PBEsol run on Eu2Mg4AgAu [Amm2] finished: formation energy referenced to the Cmcm phases of EuMg2Au and EuMg2Ag = 1.170 meV atom⁻¹, Poisson's ratio νH in the Hill approximation = 0.278, speed of sound (longitudinal, polycrystalline) = 3.513 km s⁻¹, transverse wave speed cT in a polycrystalline solid = 1.949 km s⁻¹, θD from the mean sound velocity = 223.7 K